DFT results

crystal, space group, theory, result
W3IrC2, P-6m2, DFT (r2SCAN), density 17.72 g/cm3; cohesive energy of the solid 7.88 eV per atom; total DOS at the Fermi energy 0.244 per eV per atom
CoIr, P63/mmc, DFT (r2SCAN), site magnetic moment (max.) 2.17 Bohr magnetons; saturation magnetization 1.20 T; spin polarization ratio at the Fermi energy (absolute value) 53 %; energy change from FM to the most stable non-FM ordering 69 meV per magnetic atom
TaBeB, P-6m2, DFT (r2SCAN), atomic volume 9.9 Å³ per atom
Mg2ZnO3, R3m, DFT (r2SCAN), incompressibility 132 GPa